Task: estimate the optB86b-vdW result for K2VSbSe2S3 (space group P21/m, #11).
Answer: net magnetic moment 0.00 μB per atom

Q: What does HSE06 hybrid DFT give for ZnGaPS (space group R3m, #160)?
A: The calculated least direct gap is 2.85 eV and the calculated band gap with spin-orbit coupling is 2.75 eV.

Q: What does r2SCAN meta-GGA give for the La3GeSe2 (0 0 1) surface (space group Immm, #71)?
A: The surface energy is 0.76 J/m².

Task: estimate the r2SCAN meta-GGA result for Li at an interstitial site in NbVO5 (space group Pnma, #62) (remark: may include the filling of a band).
Answer: binding energy of one added Li atom 2.34 eV and voltage for one added Li atom 2.34 V

Q: What does r2SCAN meta-GGA give for TlAl2N2 (space group P3m1, #156)?
A: The volume is 14.2 Å³ per atom.

Task: estimate the r2SCAN meta-GGA result for the (1-10) surface of Ti8OsSi15O48 (space group P1).
Answer: surface energy 0.81 J/m²

Task: estimate the r2SCAN meta-GGA result for the Lu2AgZn (1 1 1) surface (space group Fm-3m, #225).
Answer: work function 3.10 eV

Task: estimate the r2SCAN+rVV10 result for CsTa8Si2Te8 (space group P422, #89).
Answer: mean surface energy of the equilibrium shape 0.24 J/m², share of the equilibrium shape on its main form of face 62 %, flatness of the equilibrium shape 1, elongation of the equilibrium shape 7.44, sphericity of the equilibrium shape 0.64 and formation energy of a 5 nm particle -0.583 eV per atom